- orthorhombic Cd₃SSeTe in #44: GGA-PBEsol directionally averaged hole effective mass (harmonic mean) 0.148 m_0, G_Hill 15.21 GPa, VRH-averaged elastic modulus E 41.46 GPa, isotropic Poisson ratio (VRH) 0.363, longitudinal sound speed in the polycrystalline material 3.578 km s⁻¹
- tetragonal ZrPbO₄ in #88: mBJ directionally averaged hole effective mass (harmonic mean) 2.848 m_0